First-principles data

titanium diboride (TiB2) [No. 191], Ca at the Ti position (Ca_Ti) by RPBE on r²SCAN geometries (remark: not checked against measurements; may not be converged with the cell's size) => heat of solution of calcium (references: bulk Ca and bulk Ti) 4.07 eV
gas-phase ion-pair formation e⁻ + Hf(allyl)(NMe2)3 → Hf(NMe2)3⁺ + allyl⁻ + e⁻ by PBE0-D3(BJ)//ωB97X-D3(BJ) (remark: not checked against measurements) => thermochemical threshold at 0 K 7.70 eV
reaction Rh(hfac)(CO)2* → Rh(hfac)(CO)* + CO* on Rh(100), hfac: hexafluoroacetylacetonate by optB88-vdW//rev-vdW-DF2 (remark: this method puts whole depositions too far uphill) => ΔE of reaction with adsorbates at infinite separation -0.08 eV
Ta2AlC [P63/mmc], Sn migration by the vacancy mechanism, on Al's site, paired with a vacancy of Al by DFT-r2SCAN (remark: this method missed its lab check) => diffusion activation energy at constant vacancy concentration 0.33 eV